Relaxed structures from a DFT study of Hf on Zn's site in MgZn3Se4 (P-43m)

They can include metastable forms and reference structures, such as a clean host or a free molecule. Learned potentials proposed many of the starting structures, and made any amorphous part.

A periodic cell (HfMg12Se48Zn35, charge +2), relaxed in r2SCAN with forces of up to 0.11 eV/Å left:
96
Lattice="5.7376 11.4751 5.7376 5.7376 5.7376 -11.4751 -5.7376 11.4751 -5.7376" pbc="T T T"
Se 4.253 12.945 -12.947
Se 1.46 15.728 -12.935
Zn 2.879 14.343 -11.461
Mg 0.039 17.151 -11.406
Zn 2.968 19.977 -11.363
Se 4.23 10.034 -10.02
Se 1.449 12.952 -10.012
Se 7.197 12.961 -10.008
Se -1.488 15.733 -9.995
Se 4.269 15.743 -10.007
Se 1.463 18.664 -9.978
Se 4.279 21.486 -9.992
Se 7.204 24.413 -10.002
Hf 5.737 8.6 -8.597
Zn -0.012 14.351 -8.593
Zn 5.74 14.371 -8.6
Zn 2.878 17.183 -8.583
Zn 0.006 20.079 -8.569
Zn 5.734 20.053 -8.601
Zn 2.856 22.939 -8.594
Zn 5.732 25.788 -8.601
Zn 2.774 11.584 -8.511
Se 4.216 7.165 -7.168
Se 1.45 10.007 -7.199
Se 7.25 10.033 -7.171
Se -1.473 12.933 -7.211
Se 4.275 12.966 -7.191
Se 1.463 15.73 -7.2
Se 7.21 15.751 -7.203
Se 4.262 18.674 -7.203
Se 1.47 21.476 -7.195
Se 7.195 21.487 -7.213
Se 4.263 24.411 -7.203
Zn 8.588 14.335 -5.751
Zn -2.786 14.433 -5.83
Zn 8.515 19.992 -5.832
Mg -0.01 11.486 -5.722
Mg 5.692 11.526 -5.675
Zn 2.86 14.359 -5.709
Mg 0.014 17.214 -5.74
Mg 5.719 17.2 -5.743
Zn 2.863 20.069 -5.732
Mg 5.723 22.94 -5.733
Zn 2.863 25.8 -5.733
Zn 2.783 8.684 -5.637
Se 1.449 7.198 -4.263
Se -1.469 9.995 -4.277
Se -4.219 12.912 -4.297
Se 1.471 12.935 -4.264
Se 7.213 12.948 -4.258
Se -1.456 15.739 -4.261
Se 4.272 15.74 -4.258
Se 10.012 15.723 -4.275
Se 1.469 18.672 -4.267
Se 7.187 18.678 -4.264
Se 4.259 21.48 -4.266
Se 4.273 10.001 -4.244
Zn 8.516 17.107 -2.952
Zn 2.874 5.75 -2.869
Zn -0.008 8.608 -2.86
Zn 0.039 14.345 -2.861
Zn 5.718 14.331 -2.859
Zn 2.863 17.204 -2.87
Zn -2.792 17.304 -2.946
Zn 0.004 20.071 -2.884
Zn 5.7 20.083 -2.866
Zn 2.854 22.945 -2.878
Zn -2.779 11.384 -2.779
Zn 2.858 11.474 -2.847
Se 1.457 4.278 -1.484
Se 4.268 7.197 -1.463
Se 1.464 9.995 -1.471
Se -1.445 12.936 -1.463
Se 4.267 12.929 -1.463
Se 1.479 15.738 -1.464
Se 7.194 15.73 -1.456
Se -1.459 18.68 -1.458
Se 4.261 18.678 -1.469
Se 1.474 21.47 -1.475
Mg 0.035 5.791 -0.045
Zn 2.876 8.609 -0.012
Mg 0.023 11.458 0.015
Mg 5.733 11.464 0.006
Zn 2.871 14.327 -0.004
Mg 0.012 17.2 0
Mg 5.721 17.21 -0.006
Zn 2.858 20.064 -0.004
Se 4.269 9.992 1.468
Se 1.471 12.942 1.47
Se 7.198 12.941 1.47
Se 4.266 15.739 1.463
Zn 2.867 11.461 2.846
Zn 5.732 14.346 2.843
Zn 2.873 17.203 2.855
Se 4.274 12.935 4.253
Mg 5.695 11.417 5.68

A periodic cell (HfMg12Se48Zn35), relaxed in r2SCAN:
96
Lattice="5.7376 11.4751 5.7376 5.7376 5.7376 -11.4751 -5.7376 11.4751 -5.7376" pbc="T T T"
Se 1.503 18.422 -15.669
Zn 2.945 17.038 -14.233
Se 1.453 15.68 -12.888
Se 4.288 24.486 -12.915
Zn 2.891 14.3 -11.45
Mg -0.012 17.247 -11.53
Zn 2.945 20.018 -11.388
Se -1.446 15.775 -10.057
Se 4.048 10.101 -10.022
Se 1.423 12.977 -10.003
Se 7.199 13.02 -10.007
Se 4.261 15.766 -10.011
Se 1.443 18.689 -10.01
Se 4.281 21.513 -10.003
Hf 5.976 8.853 -8.85
Zn -2.785 11.56 -8.566
Zn -0.09 14.314 -8.564
Zn 5.741 14.41 -8.6
Zn 2.851 17.215 -8.607
Zn 5.727 20.086 -8.612
Zn 2.856 22.967 -8.603
Zn 5.727 25.803 -8.605
Zn 2.727 11.594 -8.505
Se 4.295 7.299 -7.304
Se 1.405 10.04 -7.179
Se 4.257 12.999 -7.202
Se 1.448 15.757 -7.228
Se 7.208 15.793 -7.195
Se 4.251 18.7 -7.217
Se 1.459 21.5 -7.216
Se 7.189 21.509 -7.232
Se 4.25 24.428 -7.204
Se 7.306 10.125 -7.074
Se -1.572 13.067 -7.148
Zn 2.857 8.652 -5.779
Mg -0.103 11.569 -5.78
Mg 0.002 17.242 -5.769
Zn 8.515 20.042 -5.808
Zn 2.853 2.888 -5.724
Mg -0.01 5.756 -5.737
Zn -2.878 8.619 -5.738
Mg 5.674 11.568 -5.674
Zn 2.828 14.394 -5.729
Zn 8.588 14.375 -5.733
Mg 5.705 17.233 -5.739
Zn 2.862 20.11 -5.737
Mg 5.724 22.961 -5.738
Se 1.487 7.243 -4.325
Se -1.429 9.974 -4.271
Se 4.248 10.026 -4.276
Se 1.445 12.959 -4.287
Se 7.199 12.985 -4.252
Se 9.994 15.745 -4.257
Se -1.424 15.805 -4.256
Se 4.253 15.767 -4.264
Se 1.462 18.705 -4.282
Se 7.176 18.693 -4.266
Se 4.259 21.499 -4.278
Zn 2.908 5.787 -2.951
Zn -2.829 5.763 -2.856
Zn 0.02 8.571 -2.864
Zn 5.726 8.639 -2.871
Zn 2.84 11.502 -2.883
Zn -0.006 14.355 -2.879
Zn 5.724 14.388 -2.85
Zn 2.85 17.239 -2.874
Zn 8.592 17.222 -2.889
Zn 0.026 20.119 -2.866
Zn 5.705 20.113 -2.871
Se 1.471 4.355 -1.634
Se 4.263 7.242 -1.484
Se 1.467 10.021 -1.481
Se -1.463 12.936 -1.464
Se 4.257 12.96 -1.482
Se 1.458 15.758 -1.475
Se 7.206 15.776 -1.466
Se 4.258 18.691 -1.472
Se 1.503 21.501 -1.491
Se -1.422 7.18 -1.424
Mg 0.063 5.653 0.047
Zn 2.879 8.654 -0.007
Mg 0.018 11.479 0.008
Mg 5.734 11.498 -0.01
Zn 2.855 14.359 -0.016
Mg 0.014 17.24 -0.006
Zn 2.016 3.75 0.71
Se 4.249 15.756 1.446
Se 4.279 10.037 1.475
Se 7.208 12.94 1.453
Se 1.47 12.961 1.471
Se 1.479 18.69 1.479
Zn 2.955 5.857 2.802
Zn 5.75 14.365 2.819
Zn 2.886 11.509 2.868
Se 4.291 12.976 4.274
Mg 5.711 11.416 5.694

A periodic cell (HfMg12Se48Zn35, charge -1, atomic moments summing to 0.7 μB), relaxed in r2SCAN:
96
Lattice="5.7376 11.4751 5.7376 5.7376 5.7376 -11.4751 -5.7376 11.4751 -5.7376" pbc="T T T"
Mg 0.024 17.255 -17.169
Se 1.399 18.788 -15.64
Zn 0.007 14.342 -14.321
Zn 2.837 17.232 -14.332
Se 4.239 13.007 -12.944
Se 1.464 15.755 -12.936
Zn -2.845 14.354 -11.476
Mg 5.731 17.228 -11.459
Mg 0.066 11.551 -11.396
Zn 2.789 14.317 -11.409
Mg 0.003 17.156 -11.416
Zn 2.968 20.047 -11.385
Se 4.191 10.021 -10.269
Se 7.186 12.976 -10.007
Se -1.504 15.747 -9.964
Se 4.249 15.785 -10.014
Se 1.452 18.707 -9.996
Se 7.209 18.699 -10.001
Se 4.3 21.516 -9.971
Se 1.549 12.917 -9.902
Zn 0.034 14.319 -8.657
Zn 0.021 8.626 -8.586
Zn -2.843 11.503 -8.594
Zn 5.734 14.424 -8.615
Zn 2.853 17.221 -8.594
Zn 5.744 20.09 -8.586
Zn 2.855 22.985 -8.603
Zn 0.013 20.094 -8.54
Hf 5.513 8.887 -8.333
Zn 3.587 10.97 -8.026
Se 4.17 6.963 -7.207
Se 1.393 10.031 -7.181
Se -1.481 12.986 -7.187
Se 1.435 15.79 -7.201
Se 7.228 15.775 -7.209
Se 4.261 18.696 -7.204
Se 1.497 21.503 -7.177
Se 7.174 21.511 -7.217
Se 4.285 24.413 -7.194
Se 7.427 10.115 -7.119
Se 4.303 13.133 -7.133
Zn 3.608 9.224 -6.268
Zn 8.537 19.992 -5.871
Mg 5.64 11.424 -5.796
Mg 0.067 5.811 -5.674
Zn -2.844 8.638 -5.72
Mg -0.016 11.503 -5.723
Zn 8.585 14.318 -5.747
Zn -2.901 14.355 -5.726
Zn 2.819 14.431 -5.7
Mg 5.715 17.207 -5.746
Mg 0.002 17.252 -5.725
Zn 2.898 20.116 -5.712
Se 1.541 7.308 -4.306
Se 7.178 12.918 -4.301
Se 10.027 15.698 -4.316
Se -1.454 15.756 -4.278
Se 1.485 18.709 -4.255
Se 7.192 18.664 -4.29
Se 4.289 21.507 -4.262
Se -1.481 10.043 -4.237
Se 1.46 12.974 -4.245
Se 4.263 15.777 -4.233
Se 4.299 10.09 -4.089
Zn 8.526 17.065 -2.957
Zn 0.016 2.892 -2.871
Zn 2.795 5.808 -2.91
Zn 0.034 8.565 -2.916
Zn 5.731 14.319 -2.88
Zn -2.783 17.31 -2.94
Zn 0.034 20.13 -2.864
Zn -2.842 5.751 -2.847
Zn 2.822 11.52 -2.788
Zn 0.007 14.373 -2.848
Zn 2.883 17.249 -2.832
Se 1.475 4.282 -1.47
Se 4.261 7.209 -1.451
Se -1.456 12.953 -1.463
Se 7.158 15.709 -1.454
Se 1.47 15.77 -1.45
Se -1.426 18.721 -1.476
Se 1.431 10.018 -1.442
Se 4.261 12.976 -1.429
Se 4.28 18.694 -1.441
Se 1.481 21.522 -1.447
Mg 0.015 5.81 -0.081
Zn 2.861 8.622 -0.024
Mg 5.743 11.493 0.002
Zn 2.879 14.382 0.026
Mg 0.014 17.242 0.014
Se 4.279 10.002 1.448
Se 7.213 12.952 1.467
Se 4.286 15.773 1.475
Se 1.484 18.696 1.478
Zn 2.884 11.466 2.837
Se 4.299 12.906 4.223

A periodic cell (HfMg12Se48Zn35, charge +1, atomic moments summing to 0.7 μB), relaxed in r2SCAN:
96
Lattice="5.7376 11.4751 5.7376 5.7376 5.7376 -11.4751 -5.7376 11.4751 -5.7376" pbc="T T T"
Se 4.263 12.946 -12.944
Se 1.467 15.746 -12.944
Zn 2.869 14.346 -11.476
Mg 0.014 17.187 -11.451
Zn 2.931 20.042 -11.415
Se 4.186 10.067 -10.039
Se 1.454 12.961 -10.016
Se 4.272 15.743 -10.02
Se -1.484 15.75 -10.009
Se 1.466 18.679 -10.011
Se 4.287 21.494 -10.003
Hf 5.745 8.613 -8.607
Zn -2.865 11.484 -8.619
Zn 2.808 11.548 -8.556
Zn 0.001 14.367 -8.618
Zn 5.737 14.355 -8.617
Zn 2.875 17.202 -8.617
Zn 0 20.075 -8.601
Zn 5.737 20.069 -8.611
Zn 2.865 22.95 -8.611
Zn 5.733 25.816 -8.61
Se 4.186 7.162 -7.173
Se 1.458 10.01 -7.202
Se 7.303 10.067 -7.173
Se -1.448 12.95 -7.224
Se 4.28 12.954 -7.205
Se 1.475 15.745 -7.217
Se 7.206 15.747 -7.217
Se 4.268 18.675 -7.221
Se 1.469 21.478 -7.217
Se 7.194 21.491 -7.217
Se 4.266 24.424 -7.213
Zn -2.795 14.387 -5.787
Zn 8.6 14.351 -5.752
Mg 0.021 17.223 -5.75
Zn 8.549 20.047 -5.793
Zn 2.874 20.077 -5.752
Zn 2.815 8.646 -5.675
Mg 0 11.486 -5.736
Mg 5.728 11.506 -5.712
Zn 2.865 14.347 -5.741
Mg 5.73 17.208 -5.749
Mg 5.729 22.953 -5.741
Se 1.458 7.194 -4.259
Se -1.444 9.991 -4.277
Se 4.279 10.008 -4.271
Se -4.167 12.896 -4.296
Se 1.472 12.945 -4.275
Se 7.214 12.955 -4.272
Se 4.267 15.741 -4.277
Se 10.009 15.747 -4.276
Se -1.438 15.753 -4.272
Se 1.476 18.689 -4.276
Se 7.194 18.678 -4.273
Se 4.268 21.483 -4.275
Zn 2.868 5.739 -2.861
Zn 0.006 8.6 -2.864
Zn 2.861 11.472 -2.875
Zn 0.028 14.347 -2.865
Zn 5.718 14.336 -2.871
Zn 8.545 17.147 -2.899
Zn 2.868 17.211 -2.881
Zn -2.793 17.287 -2.915
Zn 0.019 20.096 -2.878
Zn 5.721 20.084 -2.872
Zn -2.786 11.413 -2.821
Se 1.468 4.267 -1.464
Se 4.27 7.204 -1.471
Se 1.473 10.001 -1.477
Se -1.44 12.944 -1.458
Se 4.264 12.931 -1.476
Se 1.481 15.745 -1.47
Se 7.183 15.726 -1.463
Se -1.44 18.704 -1.466
Se 4.269 18.681 -1.475
Se 1.489 21.491 -1.471
Mg 0.021 5.77 -0.027
Zn 2.876 8.612 -0.01
Mg 0.026 11.467 0.006
Mg 5.742 11.473 -0.007
Zn 2.874 14.333 -0.007
Zn 8.602 14.337 -0.002
Mg 0.021 17.216 -0.004
Mg 5.725 17.212 -0.002
Zn 2.875 20.074 -0.005
Se 1.471 7.217 1.461
Se 4.276 10.005 1.462
Se 1.478 12.943 1.471
Se 7.203 12.947 1.468
Se 4.269 15.738 1.468
Se 1.476 18.69 1.473
Zn 2.876 11.467 2.858
Zn 5.736 14.344 2.863
Zn 2.874 17.207 2.86
Se 4.274 12.944 4.271
Mg 5.732 11.455 5.713

A periodic cell (HfMg6Se24Zn17, charge +2), relaxed in HSE06 with forces of up to 0.15 eV/Å left:
48
Lattice="-5.7376 -5.7376 5.7376 -5.7376 5.7376 5.7376 -5.7376 0 -11.4751" pbc="T T T"
Se -7.257 1.442 -7.165
Zn -8.531 -2.776 -5.809
Mg -5.689 -0.029 -5.681
Zn -8.694 2.961 -5.652
Se -9.976 -4.291 -4.291
Se -7.202 -1.463 -4.252
Se -10.031 1.473 -4.263
Hf -11.487 -2.845 -2.857
Zn -2.879 -0.017 -2.858
Zn -8.522 0.097 -2.927
Zn -11.482 2.89 -2.862
Zn -5.734 2.875 -2.837
Se -7.195 -4.255 -1.459
Se -12.936 1.473 -1.462
Se -10.021 4.267 -1.453
Se -4.278 -1.451 -1.45
Se -9.969 -1.426 -1.428
Se -7.206 1.488 -1.444
Mg -5.748 0.002 0.001
Mg -0.065 -0.028 -0.037
Zn -8.61 2.875 0.025
Zn -8.525 -2.944 0.107
Mg -11.502 0.062 0.065
Se -10.02 -4.262 1.494
Se -12.933 -1.461 1.477
Se -7.209 -1.439 1.482
Se -10.003 1.479 1.484
Se -4.298 1.483 1.48
Se -7.22 4.284 1.471
Zn -2.961 -0.076 2.781
Zn -5.761 -2.863 2.857
Zn -8.618 0.004 2.882
Zn -11.444 2.877 2.89
Zn -5.788 2.877 2.867
Zn -14.272 -0.071 2.972
Se -7.211 -4.262 4.264
Se -4.298 -1.464 4.279
Se -10.027 -1.44 4.28
Se -7.227 1.48 4.275
Se -4.293 4.275 4.272
Zn -8.705 -2.944 5.651
Mg -5.727 0.061 5.69
Zn -8.622 2.877 5.731
Mg -11.487 0.002 5.763
Se -7.26 -1.427 7.183
Se -10.025 1.49 7.203
Se -7.209 4.265 7.208
Zn -8.71 0.097 8.682

A periodic cell (HfMg6Se24Zn17, charge +1, net moment 1 μB), relaxed in HSE06:
48
Lattice="-5.7376 -5.7376 5.7376 -5.7376 5.7376 5.7376 -5.7376 0 -11.4751" pbc="T T T"
Se -7.302 1.419 -7.156
Zn -8.55 -2.824 -5.78
Mg -5.709 -0.009 -5.713
Zn -8.672 2.911 -5.68
Se -9.925 -4.317 -4.303
Se -7.196 -1.455 -4.265
Se -10.033 1.468 -4.253
Hf -11.486 -2.851 -2.864
Zn -5.725 -2.859 -2.858
Zn -2.879 -0.009 -2.856
Zn -8.535 0.077 -2.896
Zn -11.481 2.888 -2.862
Se -7.195 -4.264 -1.463
Se -4.282 -1.455 -1.453
Se -12.931 1.469 -1.471
Se -7.185 1.502 -1.455
Se -10.009 4.276 -1.464
Se -9.913 -1.406 -1.423
Mg -11.478 0.038 0.03
Mg -5.749 0.005 0.005
Mg -0.044 -0.011 -0.004
Zn -8.606 2.881 0.012
Zn -8.543 -2.899 0.065
Se -10.003 -4.265 1.473
Se -12.919 -1.478 1.454
Se -1.483 -1.463 1.483
Se -7.205 -1.442 1.492
Se -10.006 1.485 1.475
Se -4.299 1.473 1.484
Se -7.215 4.282 1.477
Zn -2.95 -0.058 2.846
Zn -11.457 -2.863 2.872
Zn -5.776 -2.862 2.888
Zn -14.279 -0.057 2.91
Zn -8.618 0.014 2.879
Zn -5.77 2.876 2.876
Se -7.228 -4.265 4.288
Se -4.31 -1.477 4.304
Se -10.031 -1.441 4.269
Se -7.229 1.485 4.281
Se -4.297 4.279 4.284
Zn -8.69 -2.898 5.693
Mg -5.753 0.041 5.724
Zn -8.626 2.88 5.746
Mg -11.487 0.007 5.758
Se -7.321 -1.401 7.176
Se -10.047 1.504 7.215
Zn -8.698 0.078 8.655

A periodic cell (HfMg6Se24Zn17), relaxed in HSE06 with forces of up to 0.20 eV/Å left:
48
Lattice="-5.7376 -5.7376 5.7376 -5.7376 5.7376 5.7376 -5.7376 0 -11.4751" pbc="T T T"
Se -7.144 1.473 -7.324
Mg -5.73 -0.05 -5.822
Zn -8.59 2.823 -5.781
Mg -11.386 -0.175 -5.715
Zn -9.387 -2.099 -5.051
Se -7.104 -1.484 -4.273
Se -4.254 1.349 -4.287
Se -9.975 1.433 -4.314
Se -12.9 4.158 -4.305
Se -9.944 -4.617 -4.219
Hf -11.22 -2.682 -3.117
Zn -2.837 -0.095 -2.874
Zn -8.514 0.004 -2.946
Zn -5.701 2.77 -2.895
Zn -14.355 0.085 -2.761
Zn -11.504 2.707 -2.844
Se -4.236 -1.546 -1.468
Se -7.165 1.422 -1.45
Se -13.017 1.514 -1.397
Se -10.01 4.12 -1.428
Se -9.886 -1.433 -1.314
Mg -5.716 -0.088 -0.032
Mg -11.563 0.066 -0.006
Zn -8.586 2.779 0.04
Zn -8.502 -3.036 0.075
Se -12.871 -1.571 1.427
Se -7.18 -1.527 1.448
Se -4.274 1.404 1.414
Se -9.986 1.376 1.485
Se -7.168 4.187 1.471
Zn -2.805 -0.049 2.744
Zn -5.702 -2.918 2.838
Zn -8.557 -0.06 2.873
Zn -11.438 2.804 2.861
Zn -5.729 2.763 2.875
Zn -14.251 -0.267 2.969
Se -4.222 -1.466 4.102
Se -7.161 -4.339 4.246
Se -10.009 -1.522 4.22
Se -4.251 4.195 4.221
Se -12.908 1.368 4.253
Se -7.148 1.35 4.304
Zn -8.678 -2.997 5.622
Mg -11.448 -0.091 5.737
Zn -8.57 2.77 5.721
Mg -5.746 5.595 5.683
Se -7.408 -1.461 7.135
Se -10.01 1.401 7.175

A periodic cell (HfMg6Se24Zn17, charge -1, net moment 1 μB), relaxed in HSE06 with forces of up to 0.15 eV/Å left:
48
Lattice="-5.7376 -5.7376 5.7376 -5.7376 5.7376 5.7376 -5.7376 0 -11.4751" pbc="T T T"
Se -7.345 1.211 -7.176
Mg -11.495 -5.695 -5.703
Zn -8.717 -2.783 -5.678
Mg -5.767 -0.065 -5.678
Mg -11.446 0.15 -5.739
Se -9.982 1.557 -4.3
Se -10.124 -4.166 -4.159
Se -7.256 -1.459 -4.198
Zn -2.896 -0.043 -2.898
Zn -8.635 0.142 -2.926
Zn -11.468 2.847 -2.912
Zn -5.762 2.894 -2.841
Hf -11.725 -2.601 -2.595
Zn -13.669 -0.492 -2.309
Se -4.31 -1.471 -1.488
Se -7.196 -4.285 -1.421
Se -7.209 1.489 -1.443
Se -12.972 1.661 -1.379
Se -10.055 4.272 -1.44
Se -9.824 -1.387 -1.342
Zn -13.678 -2.259 -0.538
Mg -11.629 -0.061 -0.076
Mg -5.772 -0.023 -0.011
Zn -8.658 2.856 0.009
Zn -8.522 -2.918 0.103
Se -10.083 1.423 1.417
Se -4.31 1.447 1.447
Se -7.227 4.269 1.424
Se -10.059 -4.268 1.471
Se -7.195 -1.455 1.521
Se -12.985 -1.386 1.632
Zn -5.696 -2.952 2.803
Zn -2.97 -0.166 2.771
Zn -8.653 0.02 2.853
Zn -11.494 2.834 2.86
Zn -5.763 2.89 2.864
Zn -14.439 0.067 2.954
Se -7.221 -4.32 4.211
Se -7.251 1.486 4.235
Se -4.389 -1.462 4.283
Se -10.048 -1.442 4.272
Se -4.399 4.317 4.276
Zn -8.689 -2.972 5.605
Zn -8.704 2.807 5.747
Mg -11.421 0.049 5.822
Se -7.294 -1.447 6.932
Se -7.224 4.232 7.139
Se -9.924 1.402 7.28

A periodic cell (HfMg6Se24Zn17, charge -2), relaxed in HSE06 with forces of up to 0.22 eV/Å left:
48
Lattice="-5.7376 -5.7376 5.7376 -5.7376 5.7376 5.7376 -5.7376 0 -11.4751" pbc="T T T"
Mg -5.821 0.099 -11.297
Zn -7.771 0.684 -9.416
Se -7.509 1.471 -6.93
Zn -8.53 -2.656 -5.993
Mg -5.641 0.093 -5.923
Mg -11.386 -0.112 -5.808
Zn -8.667 3.08 -5.507
Se -9.685 -4.258 -4.561
Se -7.109 -1.413 -4.368
Se -10.003 1.389 -4.284
Se -12.911 -1.461 -4.24
Hf -11.467 -3.388 -2.877
Zn -2.863 -0.058 -2.875
Zn -8.545 -0.031 -2.926
Zn -11.468 2.736 -2.882
Zn -5.773 2.863 -2.945
Zn -9.429 -5.061 -2.072
Se -4.252 -1.552 -1.475
Se -10.031 -1.463 -1.514
Se -12.926 1.393 -1.466
Se -7.132 1.377 -1.478
Se -7.162 -4.244 -1.435
Se -10.008 4.03 -1.41
Zn -8.607 -2.865 -0.003
Mg -5.676 -0.07 0.008
Zn -8.584 2.704 0.012
Mg -11.549 -0.109 0.057
Se -4.298 1.498 1.416
Se -9.977 -4.299 1.484
Se -7.174 -1.495 1.473
Se -10.033 1.373 1.482
Se -7.209 4.189 1.463
Se -12.997 -1.356 1.666
Zn -11.502 2.858 2.804
Zn -5.686 -2.878 2.928
Zn -8.598 -0.06 2.857
Zn -5.698 2.858 2.92
Se -4.204 -1.352 4.053
Se -7.218 -4.302 4.236
Se -10.021 -1.49 4.248
Se -7.165 1.367 4.239
Se -4.353 4.331 4.351
Zn -8.591 -2.863 5.717
Mg -11.522 -0.07 5.713
Zn -8.611 2.701 5.709
Se -7.197 4.036 7.133
Se -10.067 1.375 7.195
Zn -8.653 -0.026 8.651

A periodic cell (HfMg6Se24Zn17, charge -4), relaxed in HSE06:
48
Lattice="-5.7376 -5.7376 5.7376 -5.7376 5.7376 5.7376 -5.7376 0 -11.4751" pbc="T T T"
Se -7.536 1.101 -7.345
Zn -8.596 -2.794 -5.861
Mg -5.74 0.11 -5.862
Mg -11.399 0.074 -5.716
Se -9.917 1.667 -4.481
Se -10.035 -4.185 -4.422
Se -7.188 -1.42 -4.36
Se -4.417 1.321 -3.941
Zn -8.537 0.25 -3.124
Zn -5.81 -2.867 -2.88
Zn -11.436 2.751 -2.946
Zn -2.819 -0.092 -2.785
Hf -11.501 -2.925 -2.451
Zn -9.332 -4.902 -2.151
Zn -13.559 -1.003 -1.977
Se -9.824 -1.051 -1.537
Se -12.951 1.481 -1.489
Se -7.198 1.54 -1.466
Se -10.055 4.233 -1.498
Se -4.311 -1.492 -1.435
Se -7.16 -4.108 -1.346
Zn -9.969 -3.285 -0.316
Zn -12.573 -2.451 -0.111
Mg -5.921 -0.104 -0.019
Zn -8.654 2.897 -0.032
Mg -11.478 0.101 0.067
Se -4.38 1.417 1.336
Se -7.385 -1.544 1.409
Se -7.221 4.287 1.405
Se -9.963 1.531 1.524
Se -12.889 -1.157 1.841
Zn -3.061 -0.238 2.604
Zn -5.827 -2.893 2.684
Zn -5.741 2.867 2.822
Zn -8.536 -0.023 2.863
Zn -11.458 -2.692 2.998
Se -4.417 4.31 4.148
Se -4.412 -1.507 4.192
Se -7.208 -4.287 4.263
Se -7.198 1.472 4.263
Se -9.945 -1.379 4.394
Zn -8.594 -2.91 5.727
Zn -8.73 2.748 5.749
Mg -11.468 0.14 5.777
Se -7.111 -1.535 7.091
Se -7.203 4.173 7.08
Se -9.964 1.412 7.307
Mg -11.451 -0.031 11.423

A periodic cell (HfMg6Se24Zn17, charge -3, net moment 1 μB), relaxed in HSE06:
48
Lattice="-5.7376 -5.7376 5.7376 -5.7376 5.7376 5.7376 -5.7376 0 -11.4751" pbc="T T T"
Se -7.465 1.124 -7.229
Zn -8.591 -2.768 -5.823
Mg -5.665 0.098 -5.802
Mg -11.398 0.097 -5.735
Se -10.079 -4.169 -4.427
Se -9.92 1.612 -4.415
Se -7.18 -1.415 -4.318
Se -4.368 1.427 -4.043
Zn -8.536 0.214 -3.046
Zn -5.789 -2.852 -2.865
Zn -11.439 2.769 -2.948
Zn -2.87 -0.052 -2.809
Hf -11.482 -2.882 -2.426
Zn -9.323 -5.077 -2.293
Zn -13.607 -0.755 -2.236
Se -12.923 1.514 -1.451
Se -10.059 4.188 -1.456
Se -7.165 -4.186 -1.385
Se -4.307 -1.476 -1.427
Se -9.826 -1.095 -1.429
Se -7.168 1.524 -1.449
Zn -9.479 -3.386 -0.482
Zn -13.23 -2.32 -0.34
Mg -5.87 -0.077 0.025
Zn -8.631 2.851 0.007
Mg -11.55 0.002 0.103
Se -7.344 -1.529 1.422
Se -4.348 1.453 1.39
Se -7.226 4.289 1.442
Se -10.006 1.492 1.522
Se -13.002 -1.25 1.78
Zn -5.803 -2.883 2.7
Zn -3.034 -0.184 2.673
Zn -11.495 -2.706 2.938
Zn -8.541 -0.019 2.859
Zn -5.741 2.899 2.865
Se -7.21 -4.285 4.244
Se -4.389 -1.494 4.213
Se -7.211 1.486 4.271
Se -4.321 4.2 4.286
Se -9.986 -1.385 4.353
Zn -8.629 -2.913 5.688
Mg -5.727 5.702 5.66
Mg -11.455 0.115 5.812
Zn -8.712 2.774 5.771
Se -7.092 -1.551 7.055
Se -7.202 4.215 7.119
Se -9.947 1.41 7.319

A periodic cell (HfMg6Se24Zn17, net moment 2 μB), relaxed in HSE06 with forces of up to 0.15 eV/Å left:
48
Lattice="-5.7376 -5.7376 5.7376 -5.7376 5.7376 5.7376 -5.7376 0 -11.4751" pbc="T T T"
Mg -5.744 0.001 -11.463
Se -7.212 -1.456 -9.996
Se -10.033 -1.495 -7.162
Se -7.314 1.412 -7.155
Zn -8.54 -2.872 -5.767
Mg -5.737 0.002 -5.749
Zn -8.678 2.862 -5.708
Se -9.9 -4.328 -4.322
Se -7.176 -1.469 -4.271
Se -10.035 1.443 -4.243
Hf -11.472 -2.853 -2.871
Zn -8.543 0.033 -2.874
Zn -2.869 -0.014 -2.869
Zn -11.476 2.877 -2.869
Se -7.182 -4.282 -1.466
Se -4.275 -1.459 -1.455
Se -12.919 1.446 -1.493
Se -7.173 1.502 -1.471
Se -10.005 4.282 -1.477
Se -9.884 -1.414 -1.402
Zn -8.537 -2.885 0.041
Mg -11.456 0.004 -0.002
Mg -5.75 -0.002 -0.004
Zn -8.608 2.877 -0.008
Se -9.989 -4.286 1.448
Se -12.922 -1.497 1.427
Se -7.183 -1.454 1.502
Se -10.007 1.478 1.461
Se -4.293 1.456 1.465
Se -7.202 4.277 1.456
Zn -11.455 -2.873 2.829
Zn -5.759 -2.873 2.907
Zn -14.281 -0.046 2.864
Zn -8.607 0.014 2.867
Zn -2.935 -0.045 2.876
Zn -11.462 2.868 2.876
Zn -5.75 2.868 2.86
Se -10.033 -1.452 4.234
Se -7.226 -4.285 4.289
Se -7.207 1.479 4.274
Se -4.302 4.269 4.273
Zn -8.679 -2.881 5.694
Mg -11.465 -0.002 5.743
Mg -5.765 0.003 5.742
Zn -8.606 2.877 5.743
Se -7.335 -1.414 7.143
Se -10.041 1.504 7.208
Zn -8.674 0.034 8.613
